Within HSE, an O vacancy with 2 N in place of 2 O beside it near the interface of amorphous Al2O3 on amorphous InGaZnO4 (in the amorphous Al2O3, 5.1 Å away from interface 1) (remark: one site in one model) is found to have a net spin magnetic moment in charge state +2 of 0.00 μ_B.
Within HSE, O vacancy close to the Ge(001)/GeO2 interface (at a depth of 3.5 Å in amorphous GeO2 from interface 2, 2-fold coordinated by Ge) (remark: one site in one model) is found to have a net spin magnetic moment in charge state +2 of 0.00 μ_B and a minimum Ge–Ge distance across the vacancy (q = +2) of 6.30 angstrom.